When BaAl2Se2Te2 (space group Cccm) (+2% uniaxial strain along [100], other dimensions held) is calculated with DFT-r2SCAN, the strain energy is 2.903 meV atom⁻¹ and the stress along the uniaxial loading direction (positive for tension) is 1.398 GPa.
We ran DFT-PBEsol on LaAgOSe (space group P4/nmm, #129) (-2% [001] uniaxial strain) and found that its strain energy is 1.416 meV atom⁻¹ and its stress along the uniaxial loading direction (positive for tension) is -1.170 GPa.
When L12 MnNi₃ (space group Pm3̄m, #221) (-2% [001] uniaxial strain) is calculated with PET-OMat-S (machine-learned potential), the strain energy is 1.961 meV atom⁻¹ and the stress along the uniaxial loading direction (positive for tension) is -2.691 GPa.
When Sc₂Co₃Ga (space group R3̄m, #166) (uniaxially strained by +1% along [11̄00], zero transverse strain) is calculated with PET-OMat-S (machine-learned potential), the strain energy is 0.887 meV atom⁻¹ and the stress along the uniaxial loading direction (positive for tension) is 1.984 GPa.